The band of the bend of GeH bonded to Ge and two Si (2 modes per cell) at the reacting site after the step SiH3CH3(g) → SiH2CH3* + H* (at the two atoms of one dimer (bare Ge and bare Ge)) on Si(001)-2×1 with adsorbed H on all spectator sites (2.4 nm² per periodic cell) was studied in r2SCAN+rVV10 (remark: the product may have lower forms), where its lowest harmonic normal-mode frequency within the band equals 559 cm^-1 and its ν̃_harm of the band's highest-wavenumber component equals 571 cm^-1. The band of the antisymmetric C-H stretch of CH3 bonded to O (6 modes per cell) at the reacting site after the step O-H* + Hf(OMe)4 → O-Hf(OMe)3* + MeOH on (101) surface of α-cristobalite SiO₂ with 4.9 Q³ silanols/nm² (1.6 nm² per periodic cell) was studied in r2SCAN+rVV10 (remark: such values missed their lab check in r2SCAN+rVV10; the product may have lower forms), where its lowest harmonic normal-mode frequency within the band equals 3049 cm^-1 and its ν̃_harm of the band's highest-wavenumber component equals 3068 cm^-1. The band of the antisymmetric deformation of CH3 bonded to C (mixed with the scissor of CH2 bonded to C and N; 6 modes per cell) at the reacting site after the step O-H* + Hf(NEtMe)4 → O-Hf(NEtMe)3* + HNEtMe on germanium (100)-(2×1) surface with one OH group and one hydrogen atom per dimer and the groups lined up on one side of the row (1.3 nm² per periodic cell) was studied in r2SCAN+rVV10 (remark: the product may have lower forms), where its lowest harmonic normal-mode frequency within the band equals 1465 cm^-1 and its ν̃_harm of the band's highest-wavenumber component equals 1480 cm^-1. Within r2SCAN+rVV10, the band of the bend of NH bonded to two Si (mixed with the antisymmetric Si-N stretch of NH bonded to two Si; the higher in wavenumber of 2 such; 4 modes per cell) on amorphous Si3N4 with 4.3 F and 4.3 NH per nm² (1.2 nm² per periodic cell) (remark: such values missed their lab check in r2SCAN+rVV10; one small patch, and a learned potential made the glass) is found to have a lowest harmonic normal-mode frequency within the band of 1080 cm^-1, a ν̃_harm of the band's highest-wavenumber component of 1150 cm^-1, a harmonic frequency (E ⊥ surface) of 1131 cm^-1 and a harmonic frequency ω as probed by a surface-parallel IR field of 1113 cm^-1.